Simulation summary

compound & symmetry & theory & remark & magnetization M [Bohr magnetons per atom] & experiment \\
\hline
BaSO$_{4}$ & Imma, no. 74 & DFT-HSE06 & - & 0.00 & - \\
Li$_{2}$MnO$_{2}$ & P4$_{2}$/nmc, no. 137 & DFT-r2SCAN & - & 0.00 & - \\
Ca$_{5}$NiZn$_{2}$ & Fmmm, no. 69 & DFT-r2SCAN & - & 0.00 & - \\
K$_{2}$Ag$_{3}$Pb$_{2}$O$_{6}$ & P$\bar{3}$1m, no. 162 & DFT-r2SCAN & - & 0.00 & - \\
Y$_{2}$NiIr & Amm2, no. 38 & DFT-r2SCAN & - & 0.00 & - \\
LiLa$_{2}$FeO$_{6}$ & C2/m, no. 12 & DFT-r2SCAN & - & 0.00 & - \\
InNbO$_{3}$ & Fd$\bar{3}$m, no. 227 & DFT-r2SCAN & - & 0.00 & - \\
CdMn4O5 & I-4 & r2SCAN+U & - & 0.00 & - \\
PbAl$_{2}$O(BO$_{3}$)$_{2}$ & R32, no. 155 & DFT-HSE06 & - & 0.00 & - \\
Li$_{3}$Sc$_{3}$Ni$_{2}$Sn$_{3}$ & Imm2, no. 44 & DFT-r2SCAN & - & 0.00 & - \\
LiBaSb & Pnma, no. 62 & DFT-PBE & - & 0.00 & - \\
Li3Ni4Al3O10 & Pm & r2SCAN+U & - & 0.00 & - \\
CsAuHg & Imm2, no. 44 & DFT-r2SCAN & - & 0.00 & - \\
NbFeBe$_{4}$ & Cmmm, no. 65 & DFT-r2SCAN & - & 0.00 & - \\
HoAl & Pbcm, no. 57 & DFT-r2SCAN & 4f moments left out & 0.00 & saturation moment per atom = 3.55 μB \\
LiMgPtSn & F$\bar{4}$3m, no. 216 & DFT-PBE & - & 0.00 & - \\
Li$_{2}$EuSe$_{2}$ & P$\bar{3}$m1, no. 164 & r2SCAN+rVV10 & - & 1.40 & - \\
LiAlSi$_{2}$O$_{6}$ & I$\bar{4}$2d, no. 122 & r2SCAN+D4 & - & 0.00 & - \\
ScTa$_{4}$B$_{4}$C & Immm, no. 71 & DFT-PBE & - & 0.00 & - \\
GdB$_{4}$ & P4/mbm, no. 127 & DFT-PBE & - & 0.00 & - \\
CdHfO$_{3}$ & R32, no. 155 & DFT-r2SCAN & - & 0.00 & - \\
CaMg$_{2}$FeH$_{8}$ & P$\bar{3}$m1, no. 164 & DFT-r2SCAN & - & 0.00 & - \\
Ni$_{2}$O$_{3}$(ClO$_{4}$) & P$\bar{3}$, no. 147 & DFT-r2SCAN & the magnetic order is undecided & 0.10 & - \\
SrMnHf2O6 & Pmc21 & DFT-r2SCAN & - & 0.00 & - \\